Calculated properties

We ran the RPA on the volume (on PBEsol's orbitals) on Na6Ca3U2O12 (C2, monoclinic) and found that its volume by the RPA is 14.23 Å³ per atom. When ordered Mg0.8Hg0.2S (R3m, rhombohedral) is calculated with DFT-r2SCAN, the density is 3.26 g/cm³, the energy above competing phases is 38 meV/atom and the cohesive energy is 3.56 eV/atom.